orthorhombic antimony(III) selenide (Pnma, #62), substitutional gadolinium on the antimony site, on the 4c site with 6 Se neighbours at a mean 2.95 Å by HSE => distance from the Gd atom to its nearest neighbour, Se (charge +2) 2.89 Å, displacement of the Gd atom from the lattice site (charge +2) 0.73 Å, distance from the Gd atom to its nearest neighbour, Se (charge 0) 2.91 Å, displacement of the Gd atom from the lattice site (charge 0) 0.44 Å, distance from the Gd atom to its nearest neighbour, Se (charge -2) 2.86 Å, displacement of the Gd atom from the lattice site (charge -2) 0.53 Å